At the r²SCAN level, a neutral missing zinc atom in intermetallic Y3Rh2AuZn3 (P31m) (27-atom supercell, referenced to the pure elements) shows a formation enthalpy of 1.38 eV.

At the PBEsol+D3(BJ) level, neutral interstitial selenium in spinel In2MgSe4 (28-atom supercell, referenced to the pure elements) (remark: doubtful: it includes the strain energy of another functional's geometry) shows a formation enthalpy of 0.80 eV.

At the SevenNet-0+D3(BJ) (machine-learned potential) level, a neutral missing selenium atom (next to 3 Bi) in indium bismuth selenide (In2Bi2Se5) (P-3m1) (36-atom supercell, referenced to the pure elements) shows a formation enthalpy of 1.57 eV.

According to mBEEF, neutral interstitial bromine in MoOBr4 (I4) (30-atom supercell, referenced to the pure elements) (remark: doubtful: it includes the strain energy of another functional's geometry) has a formation enthalpy of 1.50 eV.

According to LDA, a neutral missing germanium atom (site 2 of 5) in Ge5Si7 (Pm) (24-atom supercell, Si-rich conditions) (remark: doubtful: it includes the strain energy of another functional's geometry) has a formation enthalpy of 2.87 eV.

According to r2SCAN+SOC, a neutral missing niobium atom (site 4 of 4) in Nb4Ta4AsP7 (Cm) (32-atom supercell, referenced to the pure elements) (remark: doubtful: it includes the strain energy of another functional's geometry) has a formation enthalpy of 4.71 eV.

According to r2SCAN+SOC, a neutral missing zinc atom (site 4 of 4) in ordered Sr0.25Ca0.75Zn2 (P3m1) (36-atom supercell, referenced to the pure elements) (remark: doubtful: it includes the strain energy of another functional's geometry) has a formation enthalpy of 0.97 eV.

According to LDA, neutral molybdenum on the arsenic site in MoPAs (C2/m) (36-atom supercell, referenced to the pure elements) (remark: doubtful: it includes the strain energy of another functional's geometry) has a formation enthalpy of 2.41 eV.

At the MACE-MPA-0 (machine-learned potential) level, a neutral missing oxygen atom (site 2 of 5) in Tl2Se2O5 (P1) (27-atom supercell, referenced to the pure elements) shows a formation enthalpy of 2.03 eV.

According to LDA, a neutral missing cobalt atom in lithium zirconium cobalt germanide (LiZrCoGe) (F-43m) (32-atom supercell, referenced to the pure elements) (remark: doubtful) has a formation enthalpy of 2.56 eV.

At the BEEF-vdW level, a neutral missing indium atom (site 5 of 6) in ordered InP0.5Sb0.5 (P3m1) (36-atom supercell, referenced to the pure elements) (remark: doubtful: it includes the strain energy of another functional's geometry) shows a formation enthalpy of 0.59 eV.

At the r2SCAN+rVV10 level, a neutral missing indium atom (site 1 of 2) in indium gallium aluminum nitride (In2GaAl3N6) (R3) (48-atom supercell, referenced to the pure elements) shows a formation enthalpy of 6.04 eV.

According to rMS-RPBEl, a neutral H interstitial in zinc-blende BePo (F-43m) (32-atom cell, Be-rich) (remark: doubtful: it includes the strain energy of another functional's geometry) has a formation enthalpy of 2.44 eV.

At the vdW-DF-C09 level, a neutral missing selenium atom (next to 2 Al and 1 As) in AlAsSe3 (C2/m) (30-atom supercell, referenced to the pure elements) (remark: doubtful: it includes the strain energy of another functional's geometry) shows a formation enthalpy of 2.05 eV.

According to GGA-PBEsol, neutral cobalt on the scandium site in CoScBN (P4/nmm) (32-atom supercell, referenced to the pure elements) has a formation enthalpy of 5.60 eV.

At the r2SCAN+rVV10 level, a neutral carbon interstitial in iridium palladium nickel silicide (IrPd3Ni4Si8) (Cm) (32-atom supercell, referenced to the pure elements) shows a formation enthalpy of 2.51 eV.

According to r2SCAN+SOC, a neutral missing iridium atom (7-fold site) in intermetallic Y3Ir7Ni2 (C2/m) (36-atom supercell, referenced to the pure elements) (remark: doubtful: it includes the strain energy of another functional's geometry) has a formation enthalpy of 2.10 eV.

According to MACE-MPA-0 (machine-learned potential), a neutral Sr vacancy in Sr2Pd6BSi (C2/m) (30-atom cell, from the pure elements) has a formation enthalpy of 3.29 eV.

At the GGA-PBEsol level, a neutral missing hydrogen atom (5-fold site) in cesium potassium palladium hydride (CsKPdH2) (I4mm) (25-atom supercell, referenced to the pure elements) shows a formation enthalpy of 1.49 eV.

At the MACE-MPA-0 (machine-learned potential) level, a neutral missing tin atom in cadmium tin telluride (Cd3SnTe4) (I-42m) (32-atom supercell, referenced to the pure elements) shows a formation enthalpy of 0.19 eV.

At the LDA level, neutral silicon on the gold site (site 1 of 3) in strontium gold zinc silicide (Sr2Au4ZnSi3) (P-4m2) (30-atom supercell, referenced to the pure elements) (remark: doubtful: it includes the strain energy of another functional's geometry) shows a formation enthalpy of 0.71 eV.

According to HSE, neutral zirconium on the indium site (site 1 of 2) in intermetallic Zr3In (P6_3/mmc) (32-atom supercell, Zr-rich conditions) (remark: doubtful: it includes the strain energy of another functional's geometry) has a formation enthalpy of 0.50 eV.

According to r2SCAN+D3(BJ)-ATM+SOC, a neutral Te vacancy in Ag2HgSnTe4 (I-42m) (32-atom cell, from the pure elements) (remark: doubtful: it includes the strain energy of another functional's geometry) has a formation enthalpy of 1.23 eV.

At the MACE-MPA-0 (machine-learned potential) level, a neutral missing oxygen atom in barium scandium hafnium oxide (Ba2ScHfO6) (Fm-3m) (30-atom supercell, referenced to the pure elements) shows a formation enthalpy of 0.26 eV.